Simulation summary

DD-PBE0 on HSE06 geometries predicts that a Mo substitutional (Mo_C) in diamond (carbon) (charge +1, spin 1/2, about C2v symmetry, nucleus: C with 4 C at 1.54 to 1.56 Å, 2.94 Å from the atom with the most spin, mean of 4 alike) has a ¹³C Fermi contact term a of 0.99 MHz, an axial component b of the carbon-13 hyperfine tensor (A∥ = a + 2b) of 0.77 MHz and a ∫(ρ↑ − ρ↓) dV over the atom's Voronoi cell of 0.002 electrons.
PBEsol on HSE06 geometries predicts that Be on Si's site next to P on C's site in 4H-SiC (P63mc) (4H polytype, charge 0, spin 1/2, on the hexagonal site of Si and the quasi-cubic site of C, about C1 symmetry, nucleus: C with 4 Si at 1.88 to 1.90 Å, 5.97 Å from the atom with the most spin) has a ¹³C Fermi contact term a of 8.25 MHz, an axial component b of the carbon-13 hyperfine tensor (A∥ = a + 2b) of 4.19 MHz and a ∫(ρ↑ − ρ↓) dV over the atom's Voronoi cell of 0.040 electrons.